First-principles data

Formula & System & Theory & Remark & Result \\
\hline
a-SiO2 slab with a trimethylsilyloxy surface density of 2.1/nm² and a surface OH density of 2.1/nm² & etch step (*O)3Si(OSi(CH3)3) + H2O(g) → (*O)3Si(OH) + Si(CH3)3(OH)(g) (H2O replacing OSi(CH3)3), initial d(Si-O) = 1.59, 1.61, 1.65, 1.65 Å at the reacting Si, 1.59 Å bond broken, cell area 1.45 nm² & HSE06-D3(BJ)//r2SCAN+rVV10 with a CCSD(T) cluster correction & not checked against measurements; one patch of a glass that a learned potential made; one site of one small amorphous model & reactant adsorption energy (negative if bound) -0.29 eV; relative energy of the separated products (separated reactants = 0) 0.37 eV; ΔE (separated reactants → adsorbed products) -0.17 eV; desorption energy of the gas-phase product 0.54 eV \\
(110)-oriented germanium in which every top surface atom carries one H atom & etch step (*Ge)(*GeH)2GeCl + H2O(g) → (*Ge)(*GeH)GeCl(OH) + *GeH2 (H2O breaking the Ge-Ge chain bond), in-plane cell area of 1.36 nm² & rev-vdW-DF2//r2SCAN+rVV10 & not checked against measurements & reactant adsorption energy (negative if bound) -0.23 eV; energy change on forming the product from the separated reactants 1.25 eV \\